Simulation summary

ωB97X-D3(BJ) predicts that the transition state of the gas-phase protolysis ZrCl2F2 + HF → ZrClF3 + HCl (singlet path) has a Zr-Cl distance (breaking bond) of 2.64 Å, a Mayer bond order (MBO) of the Zr–Cl bond being broken of 0.52, a H-F distance (breaking bond) of 1.21 Å, a Mayer bond order (MBO) of the H–F bond being broken of 0.37, a length of the forming Zr–F bond of 2.11 Å and a MBO(Zr···F) for the bond being formed of 0.51.